DFT results

Task: estimate the r2SCAN meta-GGA result for Na$_{11}$Te$_{4}$F$_{3}$ (space group I$\bar{4}$m2) (metal: Na).
Answer: reductive stability limit versus sodium metal 0.00 V, specific capacity for the first step of reduction by sodium 0 mAh/g, oxidative decomposition voltage relative to sodium metal 1.65 V and first-step Na extraction capacity 54 mAh/g